Simulation summary

Calculations on the band of the bend of OH bonded to Si (mixed with the Si-O stretch of OH bonded to Si; the higher in wavenumber of 2 such; one mode per cell) at the reacting site before the step O-HfCl3* + NH3 → O-HfCl2(NH2)* + HCl (earlier: HfCl4 binds at O-H and loses Cl as HCl) on α-cristobalite SiO2(101) with 4.9 single silanols per nm² (1.6 nm² cell) with PBEsol (remark: not checked against measurements) yield an out-of-plane IR intensity per cell of 57 km/mol.

Calculations on the band of the wag of GeH2 bonded to two Ge (mixed with the bend of SiH bonded to Ge and two Si; one mode per cell) at the reacting site after the step Ge2H6(g) → Ge2H5* + H* (at the two atoms of one dimer (bare Si and bare Ge)) on Si(001)-(2×1) slab with the remaining surface sites passivated by hydrogen (2.4 nm² cell) with PBEsol (remark: not checked against measurements; the product may have lower forms; rough, from few k-points) yield an in-plane IR intensity per cell (x + y) of 370 km/mol.